First-principles data

α-cristobalite SiO2(101) with 4.9 single silanols per nm², C atom (bonded to H, 2 C and La; one of 12 alike) of intact adsorbed La(iPrCp)3, coverage 0.61 per nm² by r2SCAN ΔSCF on r2SCAN+rVV10 geometries (remark: not checked against measurements; less sure, as electrons probably drifted into a level that the hole pulls down) -> core-level C 1s binding-energy shift (relative to C bonded to H, 2 C and La in gaseous La(iPrCp)3, a mean over 12 such atoms) -0.40 eV, final-state (screening) part of the C 1s shift (relative to C bonded to H, 2 C and La in gaseous La(iPrCp)3, a mean over 12 such atoms) -0.57 eV
pristine β-Si₃N₄(0001), C atom (bonded to 3 H and N; one of 4 alike) of intact adsorbed SiMe2(NMe2)2, adsorbed at a surface density of 0.67 × 10¹⁴ per cm² by PBEsol ΔSCF on r2SCAN+rVV10 geometries (remark: not checked against measurements; the surface is metastable, as it has a lower form; at best metastable, as a reacted form is lower) -> ΔE_b(C 1s) vs. C bound to 3 H and one N in gaseous (CH3)2Si[N(CH3)2]2 0.16 eV
amorphous HfO2 with 6.7 OH per nm², C atom (bonded to 3 H and Al; 0.3 Å below the adsorbate-free surface's top heavy atom) of intact adsorbed AlMe2(OiPr), coverage 0.84 per nm² by r2SCAN ΔSCF on r2SCAN+rVV10 geometries (remark: not checked against measurements; one small patch, and a learned potential made the glass) -> core-level C 1s binding-energy shift (relative to C bonded to 3 H and Al in gaseous AlMe2(OiPr), 1.95 Å from its heavy neighbour) -2.35 eV, initial-state part of the C 1s shift (relative to C bonded to 3 H and Al in gaseous AlMe2(OiPr), 1.95 Å from its heavy neighbour) -1.15 eV, final-state (screening) part of the C 1s shift (relative to C bonded to 3 H and Al in gaseous AlMe2(OiPr), 1.95 Å from its heavy neighbour) -1.20 eV
adsorbate-free Mo (110) facet, C atom (bonded to H and 2 C, and to Mo of the surface; C-C 1.43 to 1.46 Å, C-surface Mo 2.21 Å; one of 2 alike) of intact adsorbed benzaldehyde, adsorbed at a surface density of 0.89 × 10¹⁴ per cm² by PBEsol ΔSCF on r2SCAN+rVV10 geometries (remark: not checked against measurements) -> core-level C 1s binding-energy shift (relative to C bonded to H and 2 C in gaseous benzaldehyde, C-C 1.38 to 1.39 Å, after adding the adsorbate-free surface's work function) -1.98 eV